* RbAu3Se2 (P-3m1), biaxially strained by +2.4% in the (0001) plane: PBEsol hole mass (harmonic mean over directions) 0.409 m_e, energy relative to the unstrained cell 2.169 meV/atom, mean in-plane stress, positive in tension 0.508 GPa
* Pb2ZrHfO6 (R3m): PBE (remark: doubtful) hole mass (harmonic mean over directions) 0.931 m_e
* TlPbI2Br (P21/m): GLLB-SC hole mass (harmonic mean over directions) 0.407 m_e
* Ca2TiSnO6 (P4/mmm): PBEsol hole mass (harmonic mean over directions) 1.132 m_e